{"compound": "MnP-type WP", "space_group": "Pnma", "method": "LDA", "mean density of states in a window of roughly ±0.2 eV centred on E_F [states/eV per atom]": 0.410}
{"compound": "orthorhombic manganese aluminum", "space_group": "Cmcm", "method": "r²SCAN", "mean density of states in a window of roughly ±0.2 eV centred on E_F [states/eV per atom]": 0.527, "⟨v_F⟩ [10⁵ m/s]": 5.142, "spin polarization around the Fermi energy [%]": -38.71, "largest local magnetic moment (spin contribution) [Bohr magnetons]": 3.365, "measured": "MnAl (τ, P4/mmm): ordered moment = 1.94 μB (for Mn)"}
{"compound": "orthorhombic SeSiZr3", "space_group": "Cmcm", "method": "HSE06", "mean density of states in a window of roughly ±0.2 eV centred on E_F [states/eV per atom]": 0.298}
{"compound": "TiNbCu3Al3", "space_group": "P4mm", "method": "LDA", "mean density of states in a window of roughly ±0.2 eV centred on E_F [states/eV per atom]": 0.632}
{"compound": "tetragonal AuPd2Pt", "space_group": "P4/mmm", "method": "PBEsol+SOC", "mean density of states in a window of roughly ±0.2 eV centred on E_F [states/eV per atom]": 1.361}
{"compound": "Rb2PdCuF6", "space_group": "Fm-3m", "system": "on the lattice of Rb2PdAgF6", "method": "PBEsol+SOC", "mean density of states in a window of roughly ±0.2 eV centred on E_F [states/eV per atom]": 0.408, "largest local magnetic moment (spin contribution) [Bohr magnetons]": 0.001}
{"compound": "orthorhombic B4Ta2V", "space_group": "Immm", "method": "HSE06", "mean density of states in a window of roughly ±0.2 eV centred on E_F [states/eV per atom]": 0.269, "polycrystalline shear modulus in the Voigt-Reuss-Hill approximation [GPa]": 227.2, "Young's modulus (Voigt–Reuss–Hill average) [GPa]": 546.0, "Poisson's ratio ν_H in the Hill approximation": 0.201, "longitudinal sound speed in the polycrystalline material [km/s]": 7.393, "polycrystalline shear wave velocity [km/s]": 4.522}
{"compound": "BaSrNb2O6", "space_group": "Fm-3m", "system": "at 7.5 GPa", "method": "r²SCAN", "mean density of states in a window of roughly ±0.2 eV centred on E_F [states/eV per atom]": 0.232}
{"compound": "Sc2ZnIn", "space_group": "Fm-3m", "system": "on the lattice of Sc2ZnAl", "method": "HSEsol", "mean density of states in a window of roughly ±0.2 eV centred on E_F [states/eV per atom]": 0.492, "⟨v_F⟩ [10⁵ m/s]": 4.189}
{"compound": "PdAuNiSn2", "space_group": "P3m1", "system": "+0.5% biaxial strain in the (10-10) plane", "method": "SCAN", "mean density of states in a window of roughly ±0.2 eV centred on E_F [states/eV per atom]": 0.376}
{"compound": "monoclinic La4SSc4Se", "space_group": "C2/m", "method": "rev-vdW-DF2", "mean density of states in a window of roughly ±0.2 eV centred on E_F [states/eV per atom]": 1.981}
{"compound": "HfCu4Ga", "space_group": "F-43m", "method": "revTPSS", "mean density of states in a window of roughly ±0.2 eV centred on E_F [states/eV per atom]": 0.564}
{"compound": "Zr4P2Se3S", "space_group": "Pm", "system": "-1.5% uniaxial strain along [100]", "method": "r²SCAN", "remark": "doubtful", "mean density of states in a window of roughly ±0.2 eV centred on E_F [states/eV per atom]": 0.331}
{"compound": "tetragonal AsRuZn", "space_group": "P4/nmm", "method": "LDA", "mean density of states in a window of roughly ±0.2 eV centred on E_F [states/eV per atom]": 0.434}
{"compound": "tetragonal Al3CoNiRu", "space_group": "P4mm", "system": "ε_biax = +2% in the (110) plane", "method": "rMS-RPBEl", "mean density of states in a window of roughly ±0.2 eV centred on E_F [states/eV per atom]": 0.360, "E(ε) − E(0) [meV per atom]": 11.53, "direction-averaged in-plane stress σ_ip (positive for tension) [GPa]": 7.298}
{"compound": "trigonal Ag2Rh3Sb", "space_group": "P-3m1", "system": "ε_biax = +1.2% in the (0001) plane", "method": "r²SCAN+SOC", "mean density of states in a window of roughly ±0.2 eV centred on E_F [states/eV per atom]": 0.828, "E(ε) − E(0) [meV per atom]": 4.527, "direction-averaged in-plane stress σ_ip (positive for tension) [GPa]": 3.780}
{"compound": "BaSrSb2As2", "space_group": "Pm", "method": "PBEsol", "remark": "doubtful", "mean density of states in a window of roughly ±0.2 eV centred on E_F [states/eV per atom]": 0.298}
{"compound": "orthorhombic CuInNi", "space_group": "Imma", "method": "PBEsol", "mean density of states in a window of roughly ±0.2 eV centred on E_F [states/eV per atom]": 0.422, "polycrystalline shear modulus in the Voigt-Reuss-Hill approximation [GPa]": 50.37, "Young's modulus (Voigt–Reuss–Hill average) [GPa]": 131.6, "direction-averaged Drude plasma frequency [eV]": 4.132, "ρ × λ (directional average) [10⁻¹⁶ Ω m²]": 15.45, "Poisson's ratio ν_H in the Hill approximation": 0.306}
{"compound": "tetragonal Sr4Zn", "space_group": "I4/m", "method": "LDA", "mean density of states in a window of roughly ±0.2 eV centred on E_F [states/eV per atom]": 1.218}
{"compound": "tetragonal Mo2V5", "space_group": "I4/mmm", "system": "at 5 gigapascals", "method": "HSE03", "mean density of states in a window of roughly ±0.2 eV centred on E_F [states/eV per atom]": 0.986}
{"compound": "rhombohedral Ca2CuPd3", "space_group": "R-3m", "system": "lattice parameters set to Ca2Pd3Ag values", "method": "WC", "mean density of states in a window of roughly ±0.2 eV centred on E_F [states/eV per atom]": 0.445}
{"compound": "monoclinic Ag4AuSn", "space_group": "C2", "method": "BEEF-vdW", "mean density of states in a window of roughly ±0.2 eV centred on E_F [states/eV per atom]": 0.283}
{"compound": "tetragonal TiV3", "space_group": "P4/mmm", "method": "vdW-DF3-opt1", "mean density of states in a window of roughly ±0.2 eV centred on E_F [states/eV per atom]": 1.980, "⟨v_F⟩ [10⁵ m/s]": 3.137, "polycrystalline shear modulus in the Voigt-Reuss-Hill approximation [GPa]": 26.28, "Young's modulus (Voigt–Reuss–Hill average) [GPa]": 74.98, "elastic stiffness constant C11 [GPa]": 205.7, "elastic stiffness constant C12 [GPa]": 164.3}
{"compound": "monoclinic Mg2N2Ni", "space_group": "C2/m", "system": "ε_biax = -1.5% in the (001) plane", "method": "r²SCAN+rVV10", "mean density of states in a window of roughly ±0.2 eV centred on E_F [states/eV per atom]": 0.151, "E(ε) − E(0) [meV per atom]": 4.510, "direction-averaged in-plane stress σ_ip (positive for tension) [GPa]": -4.197}
{"compound": "trigonal Lu3S2Se", "space_group": "P-3m1", "method": "PBEsol", "mean density of states in a window of roughly ±0.2 eV centred on E_F [states/eV per atom]": 0.435, "polycrystalline shear modulus in the Voigt-Reuss-Hill approximation [GPa]": 44.22, "Young's modulus (Voigt–Reuss–Hill average) [GPa]": 116.2, "elastic stiffness constant C11 [GPa]": 163.4, "elastic stiffness constant C12 [GPa]": 56.03, "elastic stiffness constant C13 [GPa]": 90.96}
{"compound": "orthorhombic Co2Mo", "space_group": "Cmcm", "system": "at 10 gigapascals", "method": "r²SCAN+rVV10+SOC", "mean density of states in a window of roughly ±0.2 eV centred on E_F [states/eV per atom]": 0.969}
{"compound": "orthorhombic GeSiTi", "space_group": "Cmmm", "method": "HSE06", "mean density of states in a window of roughly ±0.2 eV centred on E_F [states/eV per atom]": 0.487}
{"compound": "NbRu2In", "space_group": "Fm-3m", "system": "on the lattice of HfRu2In", "method": "rSCAN", "mean density of states in a window of roughly ±0.2 eV centred on E_F [states/eV per atom]": 0.127}
{"compound": "Hf2MoCu", "space_group": "Fm-3m", "method": "HSE06", "mean density of states in a window of roughly ±0.2 eV centred on E_F [states/eV per atom]": 0.538, "⟨v_F⟩ [10⁵ m/s]": 5.138}
{"compound": "orthorhombic TiW2", "space_group": "Cmmm", "method": "HSE06", "mean density of states in a window of roughly ±0.2 eV centred on E_F [states/eV per atom]": 0.870}
{"compound": "SrAg4P2", "space_group": "R-3m", "method": "HSE06", "mean density of states in a window of roughly ±0.2 eV centred on E_F [states/eV per atom]": 0.031, "polycrystalline shear modulus in the Voigt-Reuss-Hill approximation [GPa]": 26.48, "Young's modulus (Voigt–Reuss–Hill average) [GPa]": 70.36, "elastic stiffness constant C11 [GPa]": 128.0, "elastic stiffness constant C12 [GPa]": 63.35, "elastic stiffness constant C13 [GPa]": 36.64}
{"compound": "monoclinic BIn2NP2", "space_group": "Cm", "method": "optPBE-vdW", "mean density of states in a window of roughly ±0.2 eV centred on E_F [states/eV per atom]": 0.049}